First-principles data

* Na2SnPbI6 in P4/mmm, tetragonal, under 6 GPa pressure: DFT-PBEsol volumetric strain -19.21 %